r²SCAN predicts that orthorhombic perovskite InLaO3 (remark: without LO-TO splitting) has a highest optical phonon frequency at Γ of 611 cm^-1.
DD-RSH-CAM with spin-orbit coupling gives InNaS2 (space group R-3m, no. 166) a theoretical DD-RSH-CAM minimum direct gap minus fundamental gap of 0.23 eV.
r²SCAN predicts that ZnCa3N4 (space group P4/mmm, no. 123) has a net magnetization of 0.0 Bohr magnetons per atom.
r2SCAN+rVV10 predicts that CdAuSeCl (space group C2/m) has a density ρ of 7.26 g/cm3, a formation energy with respect to competing phases of 138 meV atom⁻¹ and a crystal binding energy relative to isolated atoms of 2.89 eV per atom.
r²SCAN predicts that Ti2Al5NaO12 (space group Pbam, no. 55) has an ε∞ of 3.61, a lowest optic-mode frequency ω_opt,min of 83 cm^-1, a highest zone-centre vibrational frequency including the LO shift of 922 cm^-1, a maximum refractive index n over all polarization directions of 2.02 and a largest principal Born effective charge of Ti of 6.63 e.
r2SCAN+rVV10 gives Ti2ZrO3 (space group P-62m, no. 189) a net magnetization of 0.0 Bohr magnetons per atom.
r²SCAN predicts that Si15C17 (space group I-43m, no. 217) has a cell volume per atom of 10 Å³/atom.
r2SCAN+rVV10 predicts that HgCaNa2 (space group P4mm, no. 99) has an E_f of -0.2 eV per atom.
r2SCAN+rVV10 predicts that Si2SBr2 (space group C2/m, no. 12) has a density ρ of 2.90 g/cm3, a formation energy with respect to competing phases of 75 meV atom⁻¹ and a crystal binding energy relative to isolated atoms of 3.73 eV per atom.
r²SCAN predicts that K3Si3B2O10Br (space group C2, no. 5) has a density ρ of 2.84 g/cm3, a formation energy with respect to competing phases of 31 meV atom⁻¹ and a crystal binding energy relative to isolated atoms of 5.78 eV per atom.
r2SCAN+rVV10 gives PtBaSb (space group P6_3/mmc, no. 194) a ratio of the second-largest to the largest principal plasma energy of 1.
r2SCAN+rVV10 gives Cu2KS2 (space group P-3m1, no. 164) a minimum plasma energy over polarizations of 1.18 eV, a solar absorptance of a flat surface of 63 %, a −ε′/ε″ (633 nm) of 0.00 and a R(633 nm) of 8 %.
r2SCAN+rVV10 predicts that CuCa2LiSb4 (space group P-4m2, no. 115) has a lowest Γ-point optical vibrational wavenumber of -97 cm^-1 and a frequency of the highest optical mode at q = 0 neglecting LO–TO splitting of 398 cm^-1.
r²SCAN gives Li2BaBi2 (space group P4/nmm) a cell volume per atom of 28 Å³/atom.
r2SCAN+rVV10 gives RbKI2Br4 (space group P-1) a density ρ of 3.90 g/cm3 and a crystal binding energy relative to isolated atoms of 2.35 eV per atom.
a thermal average over PBEsol's bands (fitted to HSE06's, with spin-orbit coupling) predicts that AuCsS (space group Cmcm, no. 63) (carriers: holes) has a hole transport effective mass m*σ from HSE06 bands of 1.095 m_0.
HSE06 predicts that Be2Li2SbAs (space group P-4m2, no. 115) has a theoretical direct gap Eg^dir of 1.77 eV and a theoretical band gap in the presence of spin-orbit coupling of 1.59 eV.
r²SCAN predicts that Rh2S3 (space group R-3c, no. 167) has a density ρ of 6.14 g/cm3, a formation energy with respect to competing phases of -23 meV atom⁻¹ and a crystal binding energy relative to isolated atoms of 4.58 eV per atom. In experiments on Rh2S3 (Pbcn), the cohesive energy is 4.61 eV per atom. In experiments on Rh2S3 (orthorhombic, Pbcn), the density is 6.4 g/cm³.
Boltzmann equation in PET-OMat, on a structure that the potential relaxed and DFT didn't predicts that OsLu2La2Br4 (space group C2/c, no. 15) (temperature: 300) has an orientationally averaged κph at T = 300 K from the BTE with MLIP force constants of 0.46 W/m-K, a lattice thermal conductivity (LTC) along the highest-LTC direction, MLFF-based BTE, 300 K of 0.82 W/m-K, a phonon thermal conductivity κph in the direction where it is lowest, from the Boltzmann equation with an ML potential at 300 K of 0.28 W/m-K, a κph anisotropy ratio (max/min, 300 K, MLFF + BTE) of 2.94, an average lattice thermal conductivity without isotope scattering at 300 K from the Boltzmann transport equation with a machine-learned interatomic potential of 0.46 W/m-K and a MLIP-predicted mean relative line width of the phonon modes at 300 K from the Peierls-Boltzmann equation of 5.2 %.
r²SCAN gives TlPt2Sb (space group P-6m2, no. 187) an E_f of -0.3 eV per atom.
G₀W₀@r2SCAN, before the exciton predicts that Cs2CN4 (space group Pnma, no. 62) has a theoretical G0W0 band gap without excitonic effects of 7.68 eV.
HSE06 predicts that Cs2Rb2N9Br (space group Pn-3, no. 201) has a theoretical band gap Eg of 5.0 eV.
r2SCAN+rVV10 gives PbBrCl3 (space group P-1) a theoretical band gap Eg of 2.2 eV.
r²SCAN predicts that Al3ScC2O2 (space group R-3m, no. 166) has a net magnetization of 0.0 Bohr magnetons per atom.